transition-state theory on rev-vdW-DF2//r²SCAN+rVV10 gives the reaction O-H* + SiHCl3 → O-SiCl3* + H2 on amorphous SiO2 film surface with an areal OH density of 4.1/nm² (cell footprint 1.45 nm², gas pressure set to 10 Pa) (remark: this method missed its lab check on sticking probabilities; one patch of a glass that a learned potential made; the slab has a lower form; with estimated vibrations) a log10 of the net turnover frequency in s⁻¹ at 150 °C, neglecting competing reactions of -9.6, a log10 of the net turnover frequency in s⁻¹ at 250 °C, neglecting competing reactions of -8.1, a log10 of the net turnover frequency in s⁻¹ at 350 °C, neglecting competing reactions of -7.1 and a log10 of the net turnover frequency in s⁻¹ at 450 °C, neglecting competing reactions of -6.3.